Computed values

Crystal, Case, Method, Remark, Incorporation energy (negative if favourable) [eV]
bare InN(11-20) surface, "reaction Mg (adatom) + In (top layer) → Mg (top layer) + In (adatom) (incorporation of an adatom), 1.40 nm² slab cell", RPBE//r²SCAN+rVV10, not checked against measurements, -1.32
bare InN(11-20) surface, "reaction Zn (adatom) + In (top layer) → Zn (top layer) + In (adatom) (incorporation of an adatom), 1.40 nm² slab cell", r²SCAN+rVV10, not checked against measurements, -0.43
"clean Si(001)-2×1, with its top layer of Ge", "reaction S (adatom) + Ge (top layer) → S (top layer) + Ge (adatom) (incorporation of an adatom), 2.36 nm² cell", rev-vdW-DF2//r²SCAN+rVV10, not checked against measurements, -0.65
clean Si(001)-(2×1), "reaction P (adatom) + Si (top layer) → P (top layer) + Si (adatom) (incorporation of an adatom), 2.36 nm² slab cell", r²SCAN+rVV10, not checked against measurements, -0.40
clean Ge(001)-2×1, "reaction In (adatom) + Ge (top layer) → In (top layer) + Ge (adatom) (incorporation of an adatom), 2.56 nm² cell", r²SCAN+rVV10, not checked against measurements, 0.18
"bare Si(001)-(2×1) surface, biaxial strain +1.5%", "reaction C (adatom) + Si (top layer) → C (top layer) + Si (adatom) (incorporation of an adatom), 2.44 nm² slab cell", r²SCAN+rVV10, not checked against measurements; a bare dimer is flat rather than buckled in some state; on this stretched face a flat dimer may be lower, -0.84
"clean Si(001)-2×1, with its top layer of Ge", "reaction Pb (adatom) + Ge (top layer) → Pb (top layer) + Ge (adatom) (incorporation of an adatom), periodic cell with a 2.36 nm² cross section", rev-vdW-DF2//r²SCAN+rVV10, not checked against measurements, 0.33
bare GaN(11-20) surface, "reaction In (adatom) + Ga (top layer) → In (top layer) + Ga (adatom) (incorporation of an adatom), 1.14 nm² slab cell", r²SCAN+rVV10, not checked against measurements; includes a rearrangement of the surface, 1.09
bare GaN(11-20) surface, "reaction Sc (adatom) + Ga (top layer) → Sc (top layer) + Ga (adatom) (incorporation of an adatom), 1.14 nm² slab cell", HSE06-D3(BJ)//r²SCAN+rVV10, not checked against measurements; includes a rearrangement of the surface, -2.14
"bare Si(001)-(2×1) surface, biaxial strain +3.0%", "reaction Ga (adatom) + Si (top layer) → Ga (top layer) + Si (adatom) (incorporation of an adatom), 2.51 nm² slab cell", HSE06-D3(BJ)//r²SCAN+rVV10, not checked against measurements; a bare dimer is flat rather than buckled in some state; includes a rearrangement of the surface; on this stretched face a flat dimer may be lower, 0.03
"clean Si(001)-2×1, with its top layer of Ge", "reaction P (adatom) + Ge (top layer) → P (top layer) + Ge (adatom) (incorporation of an adatom), 2.36 nm² cell", HSE06-D3(BJ)//r²SCAN+rVV10, not checked against measurements, -0.56
"clean Si(001)-2×1, with its top layer of Sb", "reaction Al (adatom) + Sb (top layer) → Al (top layer) + Sb (adatom) (incorporation of an adatom), periodic cell with a 2.36 nm² cross section", HSE06-D3(BJ)//r²SCAN+rVV10, not checked against measurements, 0.13
clean 2×1 Si(001) with all top-layer sites occupied by antimony, "reaction Bi (adatom) + Sb (top layer) → Bi (top layer) + Sb (adatom) (incorporation of an adatom), 2.36 nm² slab cell", RPBE//r²SCAN+rVV10, not checked against measurements; includes a rearrangement of the surface, 0.22
"bare Si(001)-(2×1) surface, biaxial strain −3.0%", "reaction Sn (adatom) + Si (top layer) → Sn (top layer) + Si (adatom) (incorporation of an adatom), 2.22 nm² slab cell", r²SCAN+rVV10, not checked against measurements, 0.25
"bare Si(001)-(2×1) surface, biaxial strain +3.0%", "reaction In (adatom) + Si (top layer) → In (top layer) + Si (adatom) (incorporation of an adatom), 2.51 nm² slab cell", rev-vdW-DF2//r²SCAN+rVV10, not checked against measurements; a bare dimer is flat rather than buckled in some state; its electronic state is in doubt; on this stretched face a flat dimer may be lower, 0.63
clean Si(001)-2×1, "reaction As (adatom) + Si (top layer) → As (top layer) + Si (adatom) (incorporation of an adatom), 2.36 nm² cell", HSE06-D3(BJ)//r²SCAN+rVV10, not checked against measurements, -0.37